An O atom (in C4H10GaO3; bonded to O and C) of the adsorbed product of the step O-GaEt2* + O3 → O-GaEt(OOOEt)* (earlier: GaEt3 binds at O-H and loses Et as C2H6) on low-cristobalite SiO₂ (101) facet terminated by single silanols at 4.9/nm² (coverage 0.61 per nm²) was studied in r2SCAN ΔSCF on r2SCAN+rVV10 geometries (remark: its lab check passed, but had no case like this; the product may have lower forms), where its O 1s core-level binding energy (CLBE, from the surface's pre-adsorption vacuum level, aligned to one measured peak) equals 538.69 eV, its O 1s core-level shift with respect to the substrate line equals 0.72 eV, its initial-state component of the O 1s binding energy shift with respect to the substrate line equals 1.15 eV and its screening component of the substrate-referenced oxygen 1s binding-energy shift equals -0.43 eV. A surface O atom (bonded to 3 Hf, and to Ta of the adsorbate; 1.3 Å below the adsorbate-free surface's top heavy atom) beside the adsorbed product of the step O-H* + Ta(NtBu)(NEt2)3 → O-Ta(NtBu)(NEt2)2* + HNEt2 on hydroxyl-covered monoclinic HfO₂(-111) with OH densities of 2.3 nm⁻² (terminal) and 2.3 nm⁻² (bridging) (coverage 0.76 per nm²) was studied in HSE06 ΔSCF on r2SCAN+rVV10 geometries (remark: its lab check passed, but had no case like this; the product may have lower forms), where its O 1s core-level binding energy (CLBE, from the surface's pre-adsorption vacuum level, aligned to one measured peak) equals 535.23 eV and its O 1s core-level shift with respect to the substrate line equals 0.04 eV.